Simulation summary

Ti5PdSb2 [I4/mcm], (100) surface, 10.4 Å film / DFT (PBEsol) / surface energy per unit area: 1.6 J m-2